Calculated properties

the Sc-Mg-Co compound Sc2Mg3Co2 in Cmmm was studied in r2SCAN, where its E_form equals -0.12 eV per atom. AgInF5 (silver indium fluoride) in Immm was studied in r2SCAN, where its E_form equals -2.10 eV per atom. Ca2ZnSnO5 (calcium zinc tin oxide) in Cmc2_1 was studied in r2SCAN, where its E_form equals -2.41 eV per atom. Within r2SCAN, Sr2(Se2O5)(SeO3) in P-1 is found to have an E_form of -1.76 eV per atom. CaCo2GeP in I4mm was studied in r2SCAN, where its E_form equals -0.64 eV per atom. Within r2SCAN, ScZr2FeCu2Al3 in Amm2 is found to have an E_form of -0.40 eV per atom. Within r²SCAN+U, Cs2NiAtO6 in C2/m is found to have an E_form of -0.95 eV per atom. Within r2SCAN, Ba3CaBi2O9 in P-3m1 is found to have an E_form of -2.23 eV per atom. Within r2SCAN, AgCu2SiF8 in P-1 is found to have an E_form of -2.25 eV per atom. Within r²SCAN+rVV10, the K-Pd-Bi compound K2PdBi2 in Cmcm is found to have an E_form of -0.46 eV per atom. Rb2KAg3P2 in R-3m was studied in r²SCAN+rVV10, where its E_form equals -0.36 eV per atom. Within r2SCAN, LiAl2SbO6 in R3 is found to have an E_form of -2.52 eV per atom. Ho4TiO4Se4 in C2/m was studied in r2SCAN, where its E_form equals -2.98 eV per atom. Within r2SCAN, SrFeRhGe2 (strontium iron rhodium germanide) in I-4m2 is found to have an E_form of -0.53 eV per atom. K4Na2AsP in P-6m2 was studied in r²SCAN+rVV10, where its E_form equals -0.47 eV per atom. the Ti-Fe-In compound Ti4Fe2In5 in P2/m was studied in r2SCAN, where its E_form equals -0.22 eV per atom. Within r²SCAN+rVV10, Cs4OsH6 (cesium osmium hydride) in Im-3m is found to have an E_form of -0.16 eV per atom. Within r2SCAN, the Ni-Zn compound Ni2Zn13 in P-1 is found to have an E_form of -0.08 eV per atom. Within r2SCAN, the Mg-Pd-Zn compound Mg3Pd3Zn2 in Immm is found to have an E_form of -0.57 eV per atom. NiCuSb4 in P21/c was studied in r2SCAN, where its E_form equals -0.03 eV per atom. CaCd(OH)2Cl2 in P3m1 was studied in r²SCAN+rVV10, where its E_form equals -1.86 eV per atom. ScFePt2 in P4/mmm was studied in r2SCAN, where its E_form equals -0.85 eV per atom. the Co-Ni-Pt compound Co2NiPt9 in P4/mmm was studied in r2SCAN, where its E_form equals -0.12 eV per atom. Within r²SCAN+rVV10, C7H6AgNO2 in Pna21 is found to have an E_form of -0.24 eV per atom.